## single Au atom adsorbed on the Cu(110) surface at a biaxial tensile strain of 1.5%
r2SCAN+rVV10 results
remark: this method missed its lab check on metal adatoms
atomic adsorption energy with respect to the isolated atom (negative means binding): -4.065 eV